Q: What does HSE06 on r²SCAN geometries give for Ti-doped 3C-SiC (F-43m, 7.6×10²⁰ cm⁻³, 1.56% of Si sites substituted) (periodically repeated neutral dopants, lattice constants fixed at the undoped r2SCAN values, no SOC) (remark: not checked against measurements)?
A: The first moment of the second-lowest Ti d-derived conduction-band level, measured from the VBM is 5.36 eV, the minimum energy of the second-lowest Ti d band within the conduction band, measured from the valence-band edge is 5.36 eV, the upper edge of the second-lowest Ti d resonance in the conduction band relative to the VBM is 5.36 eV, the filling of the second-lowest titanium d level in the conduction band is 0.0 % and the Ti-projected weight of the second-lowest Ti d level within the conduction band is 29 %.